Within r²SCAN+rVV10, monoclinic PuPaTl$_{2}$Se$_{4}$ (P2/m) is found to have a Se 4p partial density of states at the Fermi level per eV per Se atom of 0.028.

Within r2SCAN, TmPt₂Si (Pnma) is found to have a Tm 5d partial density of states at the Fermi level per eV per Tm atom of 0.44, a Pt 5d partial density of states at the Fermi level per eV per Pt atom of 0.16 and a Si 3p partial density of states at the Fermi level per eV per Si atom of 0.25.

Within r2SCAN, tetragonal Ir$_{4}$NbY$_{2}$Ge$_{3}$ (P$\bar{4}$m2) is found to have an Y 4d partial density of states at the Fermi level per eV per Y atom of 0.60, a Nb 4d partial density of states at the Fermi level per eV per Nb atom of 1.35, an Ir 5d partial density of states at the Fermi level per eV per Ir atom of 0.38, a Ge 4s partial density of states at the Fermi level per eV per Ge atom of 0.048 and a Ge 4p partial density of states at the Fermi level per eV per Ge atom of 0.28.

Mn3Pt12Sn (P4/mmm) was studied in r2SCAN, where its Mn 3d partial density of states at the Fermi level per eV per Mn atom equals 0.20, its Pt 5d partial density of states at the Fermi level per eV per Pt atom equals 0.75, its Sn 5s partial density of states at the Fermi level per eV per Sn atom equals 0.083 and its Sn 5p partial density of states at the Fermi level per eV per Sn atom equals 0.12.

rhombohedral GaZn$_{2}$CuY$_{4}$ (R$\bar{3}$m) was studied in r2SCAN, where its Y 4d partial density of states at the Fermi level per eV per Y atom equals 1.10, its Cu 3d partial density of states at the Fermi level per eV per Cu atom equals 0.17, its Zn 3d partial density of states at the Fermi level per eV per Zn atom equals 0.017, its Ga 4s partial density of states at the Fermi level per eV per Ga atom equals 0.026 and its Ga 4p partial density of states at the Fermi level per eV per Ga atom equals 0.40.

Within r2SCAN, trigonal GaCrNbC (P$\bar{3}$m1) is found to have a Nb 4d partial density of states at the Fermi level per eV per Nb atom of 0.75, a Cr 3d partial density of states at the Fermi level per eV per Cr atom of 0.43, a Ga 4s partial density of states at the Fermi level per eV per Ga atom of 0.022, a Ga 4p partial density of states at the Fermi level per eV per Ga atom of 0.18 and a C 2p partial density of states at the Fermi level per eV per C atom of 0.088.

Within r2SCAN, trigonal Sn$_{2}$Nb$_{3}$ScC$_{2}$ (P3m1) is found to have a Sc 3d partial density of states at the Fermi level per eV per Sc atom of 0.43, a Nb 4d partial density of states at the Fermi level per eV per Nb atom of 0.64, a Sn 5s partial density of states at the Fermi level per eV per Sn atom of 0.050, a Sn 5p partial density of states at the Fermi level per eV per Sn atom of 0.24 and a C 2p partial density of states at the Fermi level per eV per C atom of 0.097.

Within r2SCAN, tetragonal Pt$_{2}$Sc$_{2}$Sr (I4/mmm) is found to have a Sr 4d partial density of states at the Fermi level per eV per Sr atom of 0.37, a Sc 3d partial density of states at the Fermi level per eV per Sc atom of 0.72 and a Pt 5d partial density of states at the Fermi level per eV per Pt atom of 0.087.